compound, space group, method, remark, excess enthalpy over a mechanical mixture of Cm Hf3Zr2S6Se4 and Cm Hf3Ta2S6Se4 [meV atom⁻¹]
Hf3ZrTaS6Se4, Cm, vdW-DF-C09, doubtful: it includes the strain energy of another functional's geometry, 5.431